r2SCAN meta-GGA gives rhombohedral K3SbSeS3 in R3c, No. 161 a magnetic moment of 0.0 μB/atom. r2SCANh gives ZrSnNb2(PO4)6 in R3 a magnetic moment of 0.0 μB/atom. r2SCAN meta-GGA gives orthorhombic Zr2ZnN in Cmcm, No. 63 a magnetic moment of 0.0 μB/atom. r2SCAN+rVV10 gives monoclinic CuIn31Te16S32 in Cm, No. 8 (remark: the magnetic order is undecided) a magnetic moment of 0.0 μB/atom. r2SCAN+U predicts that orthorhombic Cu2NiTeO6 in Ibca, No. 73 has a magnetic moment of 0.0 μB/atom. r2SCAN+rVV10 gives tetragonal Ag3GeS4 in I-42m, No. 121 a magnetic moment of 0.0 μB/atom. r2SCAN meta-GGA predicts that Ba3ZrTi2O9 in P-3m1 has a magnetic moment of 0.0 μB/atom. r2SCAN meta-GGA predicts that monoclinic Ba3Nd4O9 in Cc, No. 9 (remark: 4f moments left out) has a magnetic moment of 0.0 μB/atom. r2SCAN meta-GGA predicts that CaNi3ZnAl in P-6m2 has a magnetic moment of 0.0 μB/atom. r2SCAN meta-GGA predicts that tetragonal Zr2Co in I4/mcm, No. 140 has a magnetic moment of 0.0 μB/atom. r2SCAN meta-GGA predicts that monoclinic SrFeIrO6 in C2, No. 5 has a magnetic moment of 0.8 μB/atom. r2SCAN meta-GGA predicts that hexagonal GdCu5 in P6/mmm, No. 191 has a magnetic moment of 1.2 μB/atom. r2SCAN+rVV10 gives Cu2GaAlO4 in P2/m a magnetic moment of 0.0 μB/atom. r2SCAN+rVV10 gives triclinic ReHg8As7P8 in P1, No. 1 a magnetic moment of 0.0 μB/atom. r2SCAN meta-GGA predicts that rhombohedral Zr3C in R-3m, No. 166 has a magnetic moment of 0.0 μB/atom. r2SCAN+rVV10 gives LaCuTeSe in P21/c a magnetic moment of 0.0 μB/atom. r2SCAN+rVV10 gives tetragonal TiSn2O6 in P-421m, No. 113 a magnetic moment of 0.0 μB/atom. r2SCAN+U gives rhombohedral CaCu3V4O12 in R-3, No. 148 a magnetic moment of 0.1 μB/atom. r2SCAN meta-GGA gives Ca2(O2)F2 in C2/m a magnetic moment of 0.0 μB/atom. r2SCAN meta-GGA predicts that melilite-type Na2ZnV2O7 has a magnetic moment of 0.0 μB/atom. r2SCANh gives monoclinic Ba8MgSn7O16 in Cm, No. 8 a magnetic moment of 0.0 μB/atom. r2SCAN meta-GGA predicts that orthorhombic CaCo2O4 in Pnma, No. 62 has a magnetic moment of 0.0 μB/atom. r2SCAN+rVV10 gives FeZrF6 in R-3 a magnetic moment of 0.0 μB/atom. r2SCAN meta-GGA gives orthorhombic MgPtSi in Pnma, No. 62 a magnetic moment of 0.0 μB/atom.